compound, space group, functional, CIELAB lightness L*, a*, CIELAB yellow-blue coordinate b*, C* (CIELAB color)
tetragonal Al₅RuLa, "P4/mmm, No. 123", r²SCAN, 74, 1, -2, 3
monoclinic Ir₂NiMg₈, "C2/m, No. 12", r²SCAN, 82, 2, 4, 5
trigonal PtMg₇Ge₂, "P3m1, No. 156", r²SCAN, 76, -4, -6, 7
tetragonal Au₇Ba₂Ge, "P4̄m2, No. 115", r²SCAN, 82, -4, 6, 7
rhombohedral ordered SnAs₀.₅P₀.₅, "R3̄m, No. 166", r²SCAN, 88, -3, 0.00, 3
tetragonal Pt₃PdLa₂As₄, "P4̄m2, No. 115", r²SCAN, 73, -1, -1, 2
rhombohedral Zn₂Co₂Mn, "R3̄m, No. 166", r²SCAN, 75, 2, -2, 3
tetragonal InZnIr₂Co₂Ti₂, "P4̄m2, No. 115", r²SCAN, 78, -1, -2, 2
orthorhombic Au₈CuMg₂, "Immm, No. 71", r²SCAN, 88, 2, 10, 10
monoclinic GaPtSr₂N, "P2₁/m, No. 11", r²SCAN, 61, 10, -2, 10
monoclinic Ga₂ZnZr₂, "C2/m, No. 12", r²SCAN, 74, 3, 3, 4
tetragonal NiNa₂H₅, "P4/mmm, No. 123", r²SCAN, 65, 1, 2, 2
ZrZn5, P6/mmm, r²SCAN, 78, -3, 8, 9
tetragonal AlGa₂V, "I4̄m2, No. 119", r²SCAN, 79, -3, 1, 3
tetragonal CuPd₂, "I4/mmm, No. 139", r²SCAN, 85, -1, 6, 6
orthorhombic Zn₂Y₂Ge₃, "Cmcm, No. 63", r²SCAN, 76, 0.00, -2, 2